formula	space group	method	cell volume per atom [Å³ per atom]
Zr4AuC2As	P-6m2	DFT (r2SCAN)	16.8